{"formula": "clean (001) face of HfO₂ in the monoclinic phase", "case": "C atom (in C4F4; bonded to 2 C, and to Hf of the surface) of reacted hexafluorobutadiene (split into C4F4 (on Hf and O) and 2 × F (on Hf)), at a coverage of 0.95/nm²", "xc": "PBEsol ΔSCF on r²SCAN+rVV10 geometries", "remark": "its lab check passed, but had no case like this; the surface is metastable, as it has a lower form; other products may be lower; less sure, as electrons probably drifted into a level that the hole pulls down", "C 1s binding energy (referenced to the vacuum level of the adsorbate-free surface, calibrated to one measured line) [eV]": 290.13}
{"formula": "Mo(110), with half a layer of O in threefold hollows (2×1)", "case": "C atom (in C8H21N2Si; bonded to 3 H and C; one of 4 alike) of reacted SiH2(NEt2)2 (split into C8H21N2Si (on O) and H (on Mo)), coverage 0.55 per nm²", "xc": "RPBE ΔSCF on r²SCAN+rVV10 geometries", "remark": "its lab check passed, but had no case like this; other products may be lower; the hole is probably overscreened in this small cell", "BE(C 1s) relative to the Fermi edge with single-line experimental calibration [eV]": 285.19}
{"formula": "reaction Ir(EtCp)(chd)* → Ir(cyclo[CH2CHCHCHCHCH])(EtCp)* + H* on Ir(211) precovered with 7.7 CO per nm²", "case": "1.82 nm² cell, chd: 1,3-cyclohexadiene", "xc": "rev-vdW-DF2", "remark": "this method missed its lab check on clean surfaces' barriers", "TS energy vs. gas-phase reactant [eV]": -1.94}
{"formula": "single F atom on free-standing monolayer 1H-MoS₂ with O substituting one S in the top layer", "xc": "HSE06-D3(BJ) on r²SCAN+rVV10 geometries", "remark": "barely checked against measurements", "ΔE vs a pristine-sheet adatom (deepest site) [eV]": -0.01}
{"formula": "alpha-alumina", "sg": "R3̄c, rhombohedral", "case": "Mo in an interstitial position, charge +2, spin 1, about S6 symmetry, nucleus: O with 4 Al at 1.86 to 1.99 Å, 3.3 Å from the atom with the most spin, mean of 6 alike", "xc": "r²SCAN on HSE06 geometries", "remark": "in a test radical the isotropic part was over 25% off the all-electron value", "a_iso(¹⁷O) [MHz]": 0.36, "¹⁷O anisotropic HFCC A_aniso (A∥ = A_iso + 2A_aniso) [MHz]": -0.23}
{"formula": "c-indium oxide", "case": "Si–Zn complex (Si_In–Zn_In), charge +1, spin 1/2, on the In site with 6 O at a mean 2.19 Å and the In site with 6 O at a mean 2.19 Å, about C1 symmetry, nucleus: In with 6 O at 2.12 to 2.33 Å, 2.12 Å from the atom with the most spin", "xc": "PBEsol on HSE06 geometries", "remark": "a lower, rearranged state exists", "NQCC of ¹¹⁵In [MHz]": -91.6, "net spin within the atom's Voronoi cell [electrons]": -0.006}
{"formula": "antipolar o-ZrO₂ (Pbca) with uncompensated V_O on 3.12% of O sites", "case": "Zr₃₂O₆₂ cell, energetically most favorable orientation of this phase when held to the polar phase's (111) plane at 0% equibiaxial strain", "xc": "r²SCAN+rVV10", "effective coordination number of zirconium": 6.6, "average bond length l_av of Zr [Å]": 2.148, "effective coordination number of oxygen": 3.4, "average bond length l_av of O [Å]": 2.146}
{"formula": "F-covered monoclinic ZrO₂(1̄11), 18.0 F atoms/nm²", "case": "ligand transfer F* + AlCl2(CH3) → Cl* + AlFCl(CH3), which hands Cl to a top Zr atom (originally bonded to 5 F and 3 O), 1.33 nm^2 surface supercell", "xc": "transition-state theory on ωB97M-V//r²SCAN+rVV10", "remark": "r2SCAN+rVV10 missed its lab check on barriers; a higher saddle may lie on the way; the barrier may be largely the molecule's release from another site; the products lie above the transition state; the starting site has a lower form; the surface is metastable, as it has a lower form", "log10 k (k in s⁻¹) at 150 °C, starting from the adsorbed state": 6.0, "log10 k (k in s⁻¹) at 250 °C, starting from the adsorbed state": 7.2, "log10 k (k in s⁻¹) at 350 °C, starting from the adsorbed state": 8.0}
{"formula": "reaction NiCp(NO)* → Ni(Cp)* + NO* on Ni/Si-terminated NiSi(111) precovered with 5.2 CH3 per nm²", "case": "cell cross-section 1.16 nm^2", "xc": "rev-vdW-DF2", "remark": "this method missed its lab check on clean surfaces' barriers; the layer rearranges into a higher form than its reference, and a lower one may exist; an adsorbed state may be short-lived", "intrinsic activation energy of the surface step, from the adsorbed reactant [eV]": 0.38}
{"formula": "HfSiO4", "sg": "I41/amd", "case": "Ni migration by the interstitial mechanism, path: the lowest for long-range travel along one line, charge +2", "xc": "r²SCAN", "remark": "the supercell may bias an open shell's anisotropy; not checked against measurements", "rate of change of the diffusion barrier with equibiaxial tensile strain in the (001) plane [meV/%]": -91, "strain sensitivity of the diffusion (migration) barrier, ∂E_m/∂ε, uniaxial stress along [100], tension positive [meV/%]": -43}
{"formula": "gaseous MoH2F4", "xc": "ωB97X-D3(BJ)", "remark": "a species has a lower, rearranged form", "dipole moment [D]": 1.36}
{"formula": "HfZrO4", "sg": "Pc", "case": "Mg on Hf's site next to Si on Hf's site, polar orthorhombic phase, Hf and Zr in alternate (001) planes, charge -1, spin 1/2, about C1 symmetry, nucleus: Hf with 7 O at 2.08 to 2.22 Å, 3.51 Å from the atom with the most spin", "xc": "r²SCAN on HSE06 geometries", "remark": "this charge is never the stable one", "net spin within the atom's Voronoi cell [electrons]": -0.002}